Calculated properties

Task: estimate the GGA-PBEsol result for ordered W0.5Mo0.5O3 [Cmmm, No. 65] (remark: doubtful: the gap is so narrow that the bands may be inverted).
Answer: hole mass (harmonic mean over directions) 1.893 m_e

Task: estimate the LDA result for Mg3CdPbSeTe4 [Cm, No. 8].
Answer: hole mass (harmonic mean over directions) 1.354 m_e

Task: estimate the rev-vdW-DF2 result for Sn2N2BrI [Pmm2, No. 25] (remark: doubtful).
Answer: hole mass (harmonic mean over directions) 0.484 m_e

Task: estimate the r2SCAN+rVV10 result for PtSSe [P63mc].
Answer: hole mass (harmonic mean over directions) 1.123 m_e, shear modulus (Hill average) 28.29 GPa, Young's modulus (Hill average) 71.14 GPa, elastic constant C11 168.2 GPa and elastic constant C12 60.18 GPa

Q: What does r2SCAN+D3(BJ) give for silicon tetrabromide [I-43m, No. 217]?
A: The hole mass (harmonic mean over directions) is 1.618 m_e.

Task: estimate the TASK result for ZnAg2SiTe3S [P1].
Answer: hole mass (harmonic mean over directions) 0.312 m_e

Q: What does GGA-PBEsol give for CdGe2O5 [P-1, No. 2]?
A: The hole mass (harmonic mean over directions) is 4.109 m_e.

Task: estimate the SG4 result for AgLi2IrH6 [P-3m1, No. 164].
Answer: hole mass (harmonic mean over directions) 0.607 m_e, shear modulus (Hill average) 15.00 GPa, Young's modulus (Hill average) 39.57 GPa, elastic constant C11 65.04 GPa and elastic constant C12 12.64 GPa

Q: What does HSE06+D3(BJ) give for C18H4Cl4As4S4 [P-1, No. 2] (remark: doubtful)?
A: The hole mass (harmonic mean over directions) is 2.372 m_e.

Q: What does r2SCAN+D3(BJ) give for CuC6F5 [Cmcm] (remark: doubtful)?
A: The hole mass (harmonic mean over directions) is 1.166 m_e.

Q: What does GLLB-SC give for a sheet of tin disulfide (-1.2% biaxial strain in its plane)?
A: The hole mass (harmonic mean over directions) is 0.486 m_e.

Q: What does GLLB-SC give for monoclinic benzene (C6H6) [P21/c] (remark: doubtful)?
A: The hole mass (harmonic mean over directions) is 3.086 m_e.

Q: What does GGA-PBEsol give for SrHfTeO6 [P312, No. 149] (remark: doubtful)?
A: The hole mass (harmonic mean over directions) is 5.222 m_e.

Q: What does LDA give for potassium peroxide [Cmce, No. 64] (+0.75% uniaxial strain along [100])?
A: The hole mass (harmonic mean over directions) is 3.443 m_e, the energy relative to the unstrained cell is 0.186 meV/atom and the uniaxial stress, positive in tension is 0.469 GPa.

Q: What does r²SCAN give for GdOH [R-3m, No. 166] (+3% biaxial strain in the (0001) plane, other dimensions held)?
A: The hole mass (harmonic mean over directions) is 0.831 m_e, the largest spin moment on one atom is 6.754 μB, the energy relative to the unstrained cell is 18.96 meV/atom and the mean in-plane stress, positive in tension is 7.472 GPa.

Q: What does r²SCAN give for KBe2BO3H2 [R32, No. 155]?
A: The hole mass (harmonic mean over directions) is 1.952 m_e.